Calculated properties

DFT (r2SCAN) gives the (001) surface of RuSi2 (C2/m) a surface energy of 1.88 J m-2.
DFT (r2SCAN) gives the (01-12) surface of magnesium zirconium trioxide (MgZrO3) (No. 161) (remark: may be polar) a surface energy of 1.89 J m-2.
DFT (r2SCAN) gives the (102) surface of LuCoC2 (No. 38) (NSP calculation) a surface energy of 1.91 J m-2.
r2SCAN+rVV10 gives the (01-15) surface of RbTl3Cl2F2 (No. 166) a surface energy of 0.24 J m-2.